unsupported 5-cation-layer (111) slab cleaved from ferroelectric o-ZrO2 (Pca21), P along [001], double-sided H2O adsorption (3 per face) with 1 H⁺ removed at P+ and re-adsorbed at P−, all per 46 Å² cell by r2SCAN+rVV10 (remark: the same calculation in HSE06 missed its lab check; sensitive to the arrangement of H; the k-mesh can miss a band edge) => ionization energy (IE) from the bulk VBM at the face with positive polarization charge 5.82 eV, IE from the bulk valence band edge (P⁻ face) 6.24 eV
a free-standing (111) film of 5 cation layers cut from non-polar orthorhombic (Pbcn) HfO2, indexed on a 4.9 × 5.7 × 5.2 Å cell, with 2 H2O taken up on each face per 48 Å² cell by r2SCAN+rVV10 (remark: not checked against measurements; sensitive to the arrangement of H; the k-mesh can miss a band edge) => mean ionization potential (IP) of the top and bottom surfaces 7.57 eV, electron affinity χ (two-surface average) 2.35 eV, computed E_gap (counting any surface states) 5.2 eV